r²SCAN run on Cu2Au3 (I4/mmm) finished: rigidity modulus = 26.8 GPa, E-modulus = 76.1 GPa, Poisson's ratio ν = 0.42, calculated density = 15.7 g cm⁻³, incompressibility K = 155 GPa, universal anisotropy index A^U = 2.6
r²SCAN run on Co5NiAl6 (Cmmm, No. 65) finished: per-atom electron population of the occupied Co(3d) states = 8.1, occupied Co 3d band center relative to the Fermi level = -2.04 eV, per-atom electron population of the occupied Ni(3d) states = 8.9, occupied Ni 3d band center relative to the Fermi level = -2.60 eV, per-atom electron population of the occupied Al(3p) states = 2.3, occupied Al 3p band center relative to the Fermi level = -4.43 eV
r2SCAN+U run on KLiWF6 (C2/c, No. 15) finished: saturation magnetisation μ_0M_s = 0.17 T
r²SCAN run on YPt2Si (Pnma, No. 62) finished: lightness in the CIE L*a*b* color space = 76, colour parameter a* = -2, CIELAB b* = 3, CIELAB chroma C* = 4